1. La2Cu2O5 (#55), substitutional Be impurity at the Cu site, sublattice concentration 1/8: r2SCAN energy of substitution -3.23 eV